DFT results

* Mo2SSe2Te in Cm, 2D form, 2 layers: HISS calculated electronic band gap 1.70 eV
* YGe2NbO6 (010) surface in Amm2, 6.2 Å film: DFT-LDA calculated electronic band gap 2.90 eV
* Rh2Cu2Zn3 (0001) surface in R-3m, 12.0 Å film: HSE calculated electronic band gap 0.00 eV
* K2NiF4-type Ca2SiO4 (001) surface, 5.8 Å film: HSE calculated electronic band gap 4.04 eV
* Ca3Ni4In4 (001) surface in I-43m, 11.5 Å film: HISS calculated electronic band gap 0.00 eV
* Ti5Sb (010) surface in Cmmm, 19.5 Å film: r²SCAN calculated electronic band gap 0.00 eV
* Ag6Al (0001) surface in R-3, 7.0 Å film: HISS calculated electronic band gap 0.00 eV
* SnHg3Se4 in I-42m: CAM-B3LYP calculated electronic band gap 3.06 eV
* Ti2TaSi6 in C222: r2SCAN+D3(BJ) calculated electronic band gap 0.00 eV
* W2Mo5 (001) surface in I4/mmm, 11.0 Å film: HSE calculated electronic band gap 0.00 eV
* RuNiSi (100) surface in Pnma, 8.2 Å film: v2-sregTM calculated electronic band gap 0.00 eV
* ScPtNiGa (11-20) surface in P-6m2, 8.3 Å film: HSE calculated electronic band gap 0.00 eV